Simulation summary

| crystal | case | method | remark | result |
|---|---|---|---|---|
| Ir(111) surface with a (2×2) overlayer of O in fcc hollows at 0.25 ML coverage | gain peak (mostly the umbrella of CH3 bonded to Pt; the lower in wavenumber of 2 such) in the infrared difference spectrum (after less before, reacting groups only, field normal to the surface, 20 cm-1 line width) of the step Pt(MeCp)Me3 → C9H15Pt* + H* (Pt(MeCp)Me3 dissociates at a C-H bond of the ring's methyl), 1.0 nm² per periodic cell | r²SCAN+rVV10 | such values missed their lab check in r2SCAN+rVV10; the product may have lower forms | harmonic wavenumber 1236 cm-1 |
| hydroxylated monoclinic ZrO2(-111), with 4.5 bridging OH per nm² | surface O atom (bonded to H and Zr, and to Si of the adsorbate; donating an H bond to Cl; 0.9 Å above the adsorbate-free surface's top heavy atom) beside intact adsorbed Si2Cl6, coverage 0.75 per nm² | r²SCAN on r²SCAN+rVV10 geometries | partly dissociated, with a bond stretched by over 18%; a bond of the surface opens | Bader charge of O (ground state) -1.44 e; Bader charge of O (with the core hole, counting its charge) -0.91 e |